Q: What does r2SCAN give for orthorhombic TiMo2Si3 [Amm2, no. 38] (+0.75% uniaxial strain along [010])?
A: The lowest optical phonon frequency at Γ (imaginary shown as negative) is 113.7 cm^-1.

Q: What does r2SCAN+D4 give for rhombohedral ordered Rb0.8Cs0.2H [R-3m, no. 166]?
A: The lowest optical phonon frequency at Γ (imaginary shown as negative) is 30.46 cm^-1, the mean high-frequency relative permittivity is 2.724, the long-wavelength index of refraction (isotropic average) is 1.650 and the signed birefringence (nε − nω) is 0.000.

Q: What does r2SCAN give for La2Pd2PBiO2 [P4mm]?
A: The lowest optical phonon frequency at Γ (imaginary shown as negative) is 44.12 cm^-1.

Q: What does MACE-MPA-0 (machine-learned potential) give for orthorhombic Pb2Ta2CGe3 [Pmm2, no. 25]?
A: The lowest optical phonon frequency at Γ (imaginary shown as negative) is -75.82 cm^-1.

Task: estimate the PET-OMAD-S (machine-learned potential) result for SnPbYI7 [Cm].
Answer: lowest optical phonon frequency at Γ (imaginary shown as negative) 14.92 cm^-1

Task: estimate the PET-OMat-S (machine-learned potential) result for NaSbSe2 [R-3m] (+1.5% biaxial strain in the (11-20) plane, other dimensions held).
Answer: lowest optical phonon frequency at Γ (imaginary shown as negative) 47.34 cm^-1

Q: What does SevenNet-0 (machine-learned potential) give for tetragonal In4CuNi [P4/mmm, no. 123] (on the lattice of NiAuIn4)?
A: The lowest optical phonon frequency at Γ (imaginary shown as negative) is 46.90 cm^-1.

Task: estimate the PET-OMat-S (machine-learned potential) result for Cd2Zn5STe6 [R3m].
Answer: lowest optical phonon frequency at Γ (imaginary shown as negative) 19.65 cm^-1

Q: What does PBEsol give for Ca2Au3Si [R-3m]?
A: The lowest optical phonon frequency at Γ (imaginary shown as negative) is 45.86 cm^-1, the ab-plane electron-phonon resistivity at 300 K is 19.17 μΩ cm, the e-ph resistivity at 300 K (I ∥ c) is 14.03 μΩ cm, the electron-phonon coupling strength λ is 0.420 and the electronic MFP λe (T = 300 K) is 8.388 nm.

Task: estimate the r2SCAN result for K3InBr4 [I4/mmm] (+3.6% biaxial strain in the (001) plane, other dimensions held).
Answer: lowest optical phonon frequency at Γ (imaginary shown as negative) -37.09 cm^-1, mean high-frequency relative permittivity 3.014 and long-wavelength index of refraction (isotropic average) 1.736

Q: What does r2SCAN give for Ga2Al5As2Sb5 [R3m] (+1.2% uniaxial strain along [0001])?
A: The lowest optical phonon frequency at Γ (imaginary shown as negative) is 31.08 cm^-1.

Q: What does r2SCAN give for In2Al2NP3 [Amm2] (-3% biaxial strain in the (001) plane)?
A: The lowest optical phonon frequency at Γ (imaginary shown as negative) is 50.17 cm^-1.

Q: What does SOGGA11 give for orthorhombic NiIrW2 [Pmm2, no. 25] (remark: doubtful: differences from other cells or methods may come from unequal k-meshes, smearings or other settings)?
A: The lowest optical phonon frequency at Γ (imaginary shown as negative) is 86.48 cm^-1.

Task: estimate the r2SCAN result for tetragonal ZnHg2SeTe2 [I-4m2, no. 119].
Answer: lowest optical phonon frequency at Γ (imaginary shown as negative) 20.78 cm^-1

Task: estimate the optPBE-vdW result for tetragonal OsLuSi3 [I4mm, no. 107] (on the lattice of LaOsSi3).
Answer: lowest optical phonon frequency at Γ (imaginary shown as negative) 56.65 cm^-1

Q: What does PET-OMAD-S (machine-learned potential) give for tetragonal BiLaO2I2 [P4mm, no. 99]?
A: The lowest optical phonon frequency at Γ (imaginary shown as negative) is 35.49 cm^-1.

Q: What does PET-MAD-S 1.6 (machine-learned potential) give for orthorhombic CaSiPAs [I212121, no. 24]?
A: The lowest optical phonon frequency at Γ (imaginary shown as negative) is 49.70 cm^-1.

Q: What does PBEsol give for rhombohedral IrRu4Ti3 [R-3m, no. 166]?
A: The lowest optical phonon frequency at Γ (imaginary shown as negative) is 106.6 cm^-1.

Task: estimate the PET-OMAD-S (machine-learned potential) result for rhombohedral LuKS2 [R-3m, no. 166] (on the lattice of KInS2).
Answer: lowest optical phonon frequency at Γ (imaginary shown as negative) 97.24 cm^-1

Q: What does r2SCAN+D3(BJ) give for rhombohedral MgSrC2O6 [R-3, no. 148] (-2% biaxial strain in the (0001) plane)?
A: The lowest optical phonon frequency at Γ (imaginary shown as negative) is 94.69 cm^-1, the mean high-frequency relative permittivity is 2.629, the long-wavelength index of refraction (isotropic average) is 1.621 and the signed birefringence (nε − nω) is -0.155.

Q: What does r2SCAN give for hexagonal CrS [P63/mmc, no. 194] (on the lattice of CrSe)?
A: The lowest optical phonon frequency at Γ (imaginary shown as negative) is 82.63 cm^-1.

Task: estimate the r2SCAN result for trigonal Cd2RaSb2 [P-3m1, no. 164] (at 6 GPa).
Answer: lowest optical phonon frequency at Γ (imaginary shown as negative) 44.85 cm^-1

Q: What does GFN1-xTB (tight binding) give for tetragonal ordered AlP0.4As0.4Sb0.2 [I-4m2, no. 119]?
A: The lowest optical phonon frequency at Γ (imaginary shown as negative) is -37.03 cm^-1.

Task: estimate the MACE-MPA-0 (machine-learned potential) result for Zr2Cd [P63/mmc].
Answer: lowest optical phonon frequency at Γ (imaginary shown as negative) 45.01 cm^-1